DFT results

Task: estimate the r²SCAN result for a single Be impurity in porous organosilicate glass (SiCOH) with methyl groups numbering two-thirds of the Si atoms (for q = +2, averaged over cells with only the lowest-energy site of each counted) (remark: this method missed its lab check; the glass is a bond-switching model).
Answer: d_NN of Be 1.63 Å

Task: estimate the r²SCAN result for interstitial beryllium at the 30° Shockley partial with an gallium core in GaAs (gallium(III) arsenide) (F-43m) (Burgers vector 1/6⟨112⟩, line along ⟨110⟩, glide plane (111), core structure: glide set, with its core atoms paired along the line, one defect per 16.0 Å of line).
Answer: d_NN(Be), bulk, q = +2 2.41 Å and Löwdin charge of Be in the bulk, charge state +2 1.48 e

Q: What does r²SCAN give for Be_i at a pure-edge threading dislocation with b = 1/3⟨11-20⟩ in GaN (gallium(III) nitride) (P6_3mc) (Burgers vector 1/3⟨11-20⟩, line along [0001], glide plane (1-100), core structure: 8 ring, one defect per 10.4 Å of line)?
A: The nearest-neighbor distance of Be at the dislocation core, charge state 0 is 1.63 Å, the Löwdin charge on Be at the dislocation core in charge state 0 is 1.57 e, the lowest-energy site to core center distance (q = 0) is 3.4 Å and the ΔV/V (Voronoi) of its most favorable site in the clean core (q = 0) is 4.2 %.